| formula | space group | theory | remark | bulk modulus [GPa] |
|---|---|---|---|---|
| MgLaRhGe2 | I-4m2 | PBEsol | - | 102 |
| HfNiSi3 | Cmmm | PBEsol | - | 162 |
| tetragonal Zr2SiGeO8 | #119 | PBEsol | - | 212 |
| In2PSb | P21/m | PET-OMAD-S (machine-learned potential) | - | 52 |
| Co2NiPd11Sb2 | I4/mmm | PET-OMat-S (machine-learned potential) | - | 149 |
| orthorhombic CoScH3 | #63 | r2SCAN | - | 126 |
| Fe8Pt4NiPd | Amm2 | SevenNet-l3i5 (machine-learned potential) | - | 236 |
| Ga2TeS5 | P1 | r2SCAN | - | 22 |
| monoclinic InAgSe2O8 | #12 | r2SCAN | - | 41 |
| rhombohedral MoV3Ta2 | #166 | PBEsol | - | 225 |
| rhombohedral Sn3Ag2CuSb3 | #146 | r2SCAN+rVV10 | - | 67 |
| ilmenite-type zinc metatitanate | - | rigid-ion Morse (force field) | - | 166 |
| orthorhombic Ir2Ru3Sc6 | #71 | MACE-MPA-0 (machine-learned potential) | - | 129 |
| SrY2O4 | Cmcm | r2SCAN | - | 129 |
| tetragonal Ni2RhFe | #139 | PBEsol | - | 228 |
| Ta4MoCr | P4/mmm | PET-OMat-S (machine-learned potential) | - | 206 |
| Ti2Au | I4/mmm | EAM (force field) | doubtful: it relaxed to a cell whose proportions differ from the given one's by over 8% | 110 |
| orthorhombic Re6V3Ta2Si | #38 | PET-MAD-S 1.6 (machine-learned potential) | - | 227 |
| monoclinic Ga3InP3Sb | #6 | PBEsol | - | 68 |
| Pt6In8Si | R-3 | MACE-MPA-0 (machine-learned potential) | - | 103 |
| ZrSe5 | Cmcm | SevenNet-l3i5+D3(BJ) (machine-learned potential) | - | 27 |
| orthorhombic In3MgSr | #22 | PET-OMat-S (machine-learned potential) | - | 35 |
| triclinic Li4RbCs3Si2O8 | #1 | SevenNet-0+D3(BJ) (machine-learned potential) | - | 44 |
| tetragonal ZnIr3Fe2 | #123 | PET-OMat-S (machine-learned potential) | - | 177 |
| orthorhombic SnRu5Sc6 | #71 | PBEsol | - | 144 |
| monoclinic Cd3ZnMg4Te8 | #5 | PET-OMat-S+D3(BJ) (machine-learned potential) | - | 39 |
| monoclinic NiPdCo | #12 | EAM (force field) | - | 163 |
| W3TaMo2Al2 | Pmm2 | HSE06 | - | 251 |
| rhombohedral Ca3Ba3AsP5 | #146 | r2SCAN | - | 46 |
| rhombohedral Ni2PdPt | #166 | PBEsol | - | 230 |
| triclinic InSe3 | #1 | rVV10 | - | 22 |
| hexagonal CoWGe | #189 | MACE-MPA-0 (machine-learned potential) | - | 229 |